Computed values

2H-aluminum nitride, N-on-Al antisite, charge -1, spin 1/2, about Cs symmetry, nucleus: Al with 4 N at 1.87 to 2.06 Å, 3.12 Å from the atom with the most spin, mean of 2 alike by r2SCAN on HSE06 geometries => aluminum-27 nuclear quadrupole coupling eQV_zz/h 7.68 MHz, atomic spin population (Voronoi partitioning) 0.014 electrons
α-alumina, Cu at the Al position, charge -1, spin 1/2, about C1 symmetry, nucleus: Al with 6 O at 1.84 to 1.98 Å, 3.54 Å from the atom with the most spin by hybrid DFT (HSE06) => aluminum-27 nuclear quadrupole coupling eQV_zz/h 2.38 MHz, η_EFG 0.79, atomic spin population (Voronoi partitioning) 0.002 electrons, p-orbital spin population in the atom's PAW sphere 0.001 electrons, d-orbital spin population in the atom's PAW sphere 0.001 electrons